Computed values

Calculations on a neutral tellurium-on-mercury antisite defect (site 3 of 3) in Cd3Hg3MgTe7 [Cm, no. 8] (42-atom simulation cell) with r2SCAN0 yield a computed largest energy gap near the Fermi level of 1.850 eV and a computed gap between the highest occupied and lowest unoccupied levels of 1.850 eV.
Calculations on a gallium dopant on an aluminum site in Al2NiSr [R-3m, no. 166] (1 out of 16) with r2SCAN+SOC (remark: doubtful: it includes the strain energy of another functional's geometry) yield a ΔE_sub of -0.19 eV.
Calculations on the (100) surface of FePdPtV [I-4m2, no. 119] (7.5-Å-thick slab) with vdW-DF2 (remark: doubtful) yield a net magnetization of 0.82 μ_B/atom.
With r²SCAN, we obtain for the (10-10) surface of AlCoTi [P-62m, no. 189] (13.9-Å-thick slab) (remark: doubtful: the cells may differ in a second way, such as a distortion that only some of them made, so their differences needn't come from the stated change) a net magnetization of 0.24 μ_B/atom.
With r²SCAN, we obtain for a neutral vacant vanadium site in C4NbTa2V [R3m, no. 160] (32-atom supercell, referenced to the pure elements) a formation energy of 4.53 eV.
Calculations on a neutral Fe-on-Mn antisite in FeMnAl2 [P4/mmm] (32-atom cell) with r2SCAN+rVV10 (remark: doubtful: it relaxed to a cell whose proportions differ from the given one's by over 8%) yield a density of electronic states g(E) within roughly 0.4 eV on either side of the Fermi level of 0.474 states/eV per atom, an electron spin polarization in an energy window around EF of -32.64 %, a total spin magnetic moment of the cell of 35 Bohr magnetons and a maximum atom-resolved spin moment of 3.542 Bohr magnetons.
Calculations on an oxygen dopant on a carbon site in CGaTi2 MAX phase [P63/mmc, no. 194] (1 out of 8) with SevenNet-0 (machine-learned potential) yield a ΔE_sub of -2.61 eV.
Calculations on the (010) surface of BaMo2F8 [Immm] (12.5 Å film) with HSE06 (remark: not the ground state) yield a surface energy σ of 0.06 J/m^2.